Q: What does vdW-DF2 give for rhombohedral PdCrO$_{2}$ [#166]?
A: The V/N is 12.2 Å3/atom.